Calculated properties

[HSE] Na4ScNp3N8 (C2/m): theoretical energy band gap = 0.96 eV